{"formula": "ordered Mg0.5Zn0.5Se", "sg": "P-4m2", "case": "point defect P_{Zn}, an ordered alloy", "xc": "HSE", "remark": "a charge may not be stable; the host's gap may be too narrow", "transition level above valence band (+3/+2) [eV]": 0.45, "transition level below conduction band (+3/+2) [eV]": 2.49, "transition level above valence band (+2/+1) [eV]": 0.61, "transition level below conduction band (+2/+1) [eV]": 2.33, "transition level above valence band (-1/-2) [eV]": 2.80, "transition level below conduction band (-1/-2) [eV]": 0.14}
{"formula": "ordered In0.75Al0.25As", "sg": "P-43m", "case": "point defect Pd_{In}, an ordered alloy", "xc": "DD-RSH-CAM", "remark": "spin-orbit coupling matters here, and is left out; less sure for a partly filled d or f shell", "transition level above valence band (0/-1) [eV]": 0.54, "transition level below conduction band (0/-1) [eV]": 0.61}
{"formula": "ordered Mg0.25Zn0.75Se", "sg": "P-43m", "case": "vanadium dopant on a magnesium site, an ordered alloy", "xc": "DD-RSH-CAM", "remark": "less sure for a partly filled d or f shell; this method missed its lab check", "transition level above valence band (+1/0) [eV]": 1.56, "transition level below conduction band (+1/0) [eV]": 1.81}
{"formula": "cubic diamond (C)", "case": "point defect In_{C}, net spin 2 μB at charge +1 and 1 μB at charge 0", "xc": "HISS", "remark": "this method missed its lab check", "transition level above valence band (+1/0) [eV]": 0.92, "transition level below conduction band (+1/0) [eV]": 5.10}
{"formula": "zircon-type HfSiO4", "case": "point defect Ag_{Hf}", "xc": "HSE", "remark": "less sure for a partly filled d or f shell; the host's gap may be too narrow", "transition level above valence band (+1/0) [eV]": 0.42, "transition level below conduction band (+1/0) [eV]": 6.83, "transition level above valence band (0/-1) [eV]": 0.86, "transition level below conduction band (0/-1) [eV]": 6.39, "transition level above valence band (-1/-2) [eV]": 1.77, "transition level below conduction band (-1/-2) [eV]": 5.47}
{"formula": "ordered Hf0.5Zr0.5O2", "sg": "Cmmm", "case": "point defect Cr_{Zr}", "xc": "G0W0@r²SCAN + r²SCAN relaxation energies", "remark": "less sure for a partly filled d or f shell; the host's gap may be too narrow; not converged with the cell's size; not checked against measurements", "transition level above valence band (+2/+1) [eV]": 0.86}
{"formula": "bixbyite In2O3", "case": "Mg_{In}-Mg_{In} associate, in its lowest form at each charge", "xc": "DD-r²SCAN", "remark": "the pair may not be bound; its two charges lie on unlike sites or axes; not checked against measurements", "transition level above valence band (0/-2) [eV]": 2.05, "pressure coefficient of the transition level's height above the valence band (0/-2) [meV/GPa]": 3, "pressure coefficient of the transition level's depth below the conduction band (0/-2) [meV/GPa]": 32}
{"formula": "C on S's site beside C on S's site in the same plane in free-standing monolayer 2H-WS2", "xc": "r²SCAN+rVV10", "remark": "such values missed their lab check", "transition level above valence band (-1/-2) [eV]": 2.34, "transition level below conduction band (-1/-2) [eV]": -0.37, "transition level relative to the vacuum level (-1/-2) [eV]": -3.61}
{"formula": "Si2CN4", "sg": "Aea2", "case": "point defect Cr_{C}", "xc": "DD-RSH-CAM", "remark": "less sure for a partly filled d or f shell; this method missed its lab check", "transition level above valence band (+2/+1) [eV]": 1.24, "transition level below conduction band (+2/+1) [eV]": 6.21, "transition level above valence band (+1/0) [eV]": 2.57, "transition level below conduction band (+1/0) [eV]": 4.88, "transition level above valence band (0/-1) [eV]": 3.94, "transition level below conduction band (0/-1) [eV]": 3.52}
{"formula": "yttrium aluminum nitride YAl3N4", "sg": "Cm", "case": "point defect K_{Al}, an ordered alloy, on the 2a site with 4 N neighbours at a mean 1.95 Å", "xc": "DD-RSH-CAM", "transition level above valence band (+4/+3) [eV]": 1.54, "transition level below conduction band (+4/+3) [eV]": 2.72, "transition level above valence band (-1/-2) [eV]": 2.07, "transition level below conduction band (-1/-2) [eV]": 2.19}
{"formula": "an extra Ag atom in amorphous sp²-bonded BN", "case": "mean over cells' lowest sites", "xc": "DD-PBE0 on r²SCAN geometries", "remark": "not checked against measurements; the glass is a bond-switching model; the guest binds to a flaw of the glass in some cells; a charge between them is left out, as it didn't stay on the guest", "transition level above valence band (+1/-1) [eV]": 2.85}
{"formula": "zincblende SiC", "case": "point defect Zn_{Si}, net spin 1 μB at charge -1 and 0 μB at charge -2", "xc": "HSE", "transition level above valence band (-1/-2) [eV]": 1.33, "transition level below conduction band (-1/-2) [eV]": 0.90}